| compound | system | functional | remark | ⁴⁷Ti quadrupolar coupling constant [MHz] |
|---|---|---|---|---|
| rutile (TiO2) | Re atom occupying a Ti lattice site (Re_Ti), charge 0, spin 3/2, about D2h symmetry, nucleus: Ti with 6 O at 1.93 to 1.99 Å, 3.58 Å from the atom with the most spin, mean of 4 alike | r²SCAN on HSE06 geometries | not checked against measurements | -18.7 |